r2SCAN+D3(BJ)-ATM run on La2AgP2O [C2/m, monoclinic] finished: energy of formation = -1.9 eV/atom
rigid-ion Morse (force field) run on Ba2ZrGeO6 [P4/mmm, tetragonal] finished: shear modulus (Hill average) = 107.1 GPa, Young's modulus (Hill average) = 268.5 GPa, elastic constant C11 = 317.0 GPa, elastic constant C12 = 102.1 GPa, elastic constant C13 = 115.6 GPa, elastic constant C33 = 339.7 GPa
WC run on PtGeTe [Pmn21, orthorhombic] finished: energy of formation = -0.5 eV/atom
GAM run on TiTaGaC [P-3m1], +3% biaxial strain in the (0001) plane, other dimensions held finished: density of states within about 0.2 eV of the Fermi level = 0.306 states/eV per atom, energy relative to the unstrained cell = 29.27 meV/atom, mean in-plane stress, positive in tension = 11.05 GPa